Calculated properties

When hydrogen interstitial (H_i) in a-Ga-Sn-Zn-O with Ga:Sn:Zn = 1:2:4 (mean over sites) is calculated with HSE06 (remark: a learned potential made the glass; not checked against measurements; the RPA puts such levels lower in energy), the (+/−) charge transition level below the CBM is -0.37 eV, the (+1/-1) charge transition level below the conduction band minimum, after any downhill hop in each charge state is -0.37 eV and the E_CBM − ε(+1/-1) (hydride only for q = -1) is -0.89 eV.
When COOH* on CH2CHCH2-precovered Ir(211), 1.8 CH2CHCH2 nm⁻² (1.09 nm² cell) is calculated with rev-vdW-DF2, the net Bader charge of the adsorbate is -0.41 e, the ΔWF on adsorption is -0.05 eV and the highest harmonic wavenumber of the adsorbate is 3511 cm-1.
We ran optB88-vdW//rev-vdW-DF2 on F transfer to the surface (WOF4* → WOF3* + F*) on the Si-terminated (112) slab of tetragonal WSi2 with a preadsorbed W layer of 18.5 atoms nm⁻² (1.24 nm² cell) (remark: the same calculation in rev-vdW-DF2 missed its lab check on clean surfaces' barriers; the layer is metastable; only an estimate, as no saddle converged; it binds differently on the clean surface; the clean surface's value is doubtful) and found that its change in apparent activation energy relative to the clean surface, both measured from the gas phase is -4.85 eV.
We ran r2SCAN+rVV10 on Pd on Mo's site in 3R-MoS2 in R3m (remark: the spin is unsure; a lower state may be missing) and found that its number of singly occupied orbitals in the -1 charge state is 1 and its local magnetic moment on the Pd atom in charge state -1, within its PAW sphere is 0.05 μB.
When the reaction Mo(N(CH3)2)4* → Mo(N(CH3)2)3* + N(CH3)2* on Mo(321) precovered with 7.2 C per nm² (1.67 nm² cell) is calculated with harmonic transition-state theory on optB88-vdW//rev-vdW-DF2 (remark: the same calculation in rev-vdW-DF2 missed its lab check on clean surfaces' barriers; the surface itself rearranges; an adsorbed state may be short-lived), the log10 k_f(200 °C) in s⁻¹ is 12.0, the log10 k_f(300 °C) in s⁻¹ is 12.2 and the log10 k_f(400 °C) in s⁻¹ is 12.4.
We ran r2SCAN+rVV10 on one In atom on free-standing pristine monolayer 1H-MoS2, at 4% biaxial tension (at the transition state for passing through) and found that its distance of the atom from the monolayer mid-plane is 1.70 Å, its Bader effective charge of In, positive for electron loss is 0.91 e, its Hirshfeld magnetic moment of In is 0.01 μB, its total magnetisation is 1 μB, its distance of closest approach between In and S atoms is 2.31 Å and its distance of closest approach between In and Mo atoms is 2.58 Å.
We ran r2SCAN on HSE06 geometries on a pair made of a substitutional La impurity at the Zr site and a substitutional Y impurity at the Zr site in zircon (ZrSiO4) (charge 0, spin 1, about C1 symmetry, nucleus: La with 8 O at 2.30 to 2.48 Å, part of the defect, 4.85 Å from the atom with the most spin) (remark: the defect's images may have set the spin's place; the isotropic part lacks core polarization) and found that its ¹³⁹La isotropic hyperfine coupling constant is 28.3 MHz and its anisotropic HF constant b of ¹³⁹La (defined by A∥ = a + 2b) is 17.0 MHz.
We ran HSE06 on r2SCAN geometries on an O atom (bonded to 2 In and 1 Ga at 1.85 to 2.17 Å) in amorphous In-Ga-Zn oxide (In:Ga:Zn = 1:4:1) (defect-free, quenched sample 6) (remark: such values missed their lab check; a learned potential made the glass) and found that its ¹⁷O quadrupole coupling C_Q (eQV_zz/h) is 5.29 MHz.
When the bimolecular gas-phase exchange NbF5 + Ga(CH3)3 → Nb(CH3)F4 + Ga(CH3)2F is calculated with collision-limit rate theory on CCSD(T)//ωB97X-D3(BJ) (remark: not checked against measurements; no saddle was found, and the real rate may be far lower), the log10 k_∞ at 100 °C (upper limit, k_∞ in cm³ molecule⁻¹ s⁻¹) is -12.6, the log10 k_∞ at 200 °C (upper limit, k_∞ in cm³ molecule⁻¹ s⁻¹) is -11.7, the log10 k_∞ at 300 °C (upper limit, k_∞ in cm³ molecule⁻¹ s⁻¹) is -11.1 and the log10 k_∞ at 400 °C (upper limit, k_∞ in cm³ molecule⁻¹ s⁻¹) is -10.7.
We ran rev-vdW-DF2 on the band of the Ge-O stretch of O bonded to Ge and Mo (one mode per cell) at the reacting site after the step MoO2Cl2 → MoO2Cl* + Cl* on bare Ge(100), with buckled dimers (p(2×2)) (1.3 nm² cell) (remark: the product may have lower forms) and found that its average length of the stretching bonds is 1.927 Å.
We ran HSE06 ΔSCF on r2SCAN geometries on a Ga atom (neighbours O at 1.76, 1.78 and 1.80 Å; nearest metal Zn at 3.00 Å; 2.09 Å from the defect) at an O vacancy (charge +2; the missing O was bonded to 2 Ga and 1 Zn; nearest metals Ga at 2.1 Å, Zn at 2.6 Å, Zn at 3.0 Å, Ga at 3.3 Å and Zn at 3.4 Å) in amorphous Ga-Zn oxide (Ga:Zn = 1:5) (remark: not checked against measurements; a learned potential made the glass; without the cell's charged background, about 0.2 eV higher per unit of positive charge) and found that its Ga 2p core-level shift (CLS) from the mean Ga binding energy in the pristine film is 1.31 eV.
We ran r2SCAN on r2SCAN+rVV10 geometries on reacted ClF3 (split into Cl (on Si) and 3 × F (on Si)) on Si(110) surface with each outermost Si atom capped by one H atom (coverage 0.80 per nm²) (remark: other products may be lower) and found that its adsorbate-induced vacuum level shift relative to the adsorbate-free surface is 0.57 eV.
We ran r2SCAN+rVV10 on monoclinic (P21/c) HfO2 with Be on 3.12% of the cation sites and compensating vacancies on 1.56% of the O sites (clamped to the polar phase's (001) plane at +2% biaxial strain, in its own lowest orientation, one quasi-random Hf31BeO63 cell) (remark: not checked against measurements) and found that its energy relative to the polar orthorhombic Pca2_1 film is -80.4 meV per formula unit.
When the band of the skeletal bend at CH bonded to two C and O (mixed with the skeletal bend at Hf bonded to five O; the lower in wavenumber of 2 such; one mode per cell) at the reacting site after the step O-H* + Hf(OiPr)4 → O-Hf(OiPr)3* + iPrOH on (101) surface of α-cristobalite SiO2 with 4.9 Q³ silanols/nm² (1.6 nm² cell) is calculated with rev-vdW-DF2 (remark: not checked against measurements; the product may have lower forms), the absolute IR intensity A per cell (E-field perpendicular to the surface) is 6.6 km/mol.
We ran r2SCAN-D4/SMD//B3LYP-D4 on the cleavage of the Si–N bond of the silicon nitride cluster model SiF3-N(SiH3)2 by H3PO4 in aqueous solution (4 further explicit waters, etchant at 1 mol/L, associative path) (remark: this method missed its lab check; ωB97M-V's Si-N barriers are far below those from measured etch rates) and found that its ΔG‡(25 °C, largest rise from reactants or any earlier minimum) is 30.3 kJ/mol and its log10(k_Eyring/s⁻¹) per bond at 25 °C with 1 mol/L etchant is 7.5.
When interstitial Ag in wurtzite GaN in P63mc (charge +2, spin 1/2, about Cs symmetry, nucleus: N with 3 Ga at 1.90 to 2.01 Å and 1 Ag at 2.07 Å, with the most spin) is calculated with DD-PBE0 on HSE06 geometries, the ¹⁴N isotropic hyperfine coupling constant is 23.4 MHz, the ¹⁴N dipolar HFCC A_dip (A∥ = A_iso + 2A_dip) is 28.7 MHz, the ¹⁴N quadrupole coupling constant e²qQ/h is 3.85 MHz and the Voronoi spin population of the atom is 0.589 electrons.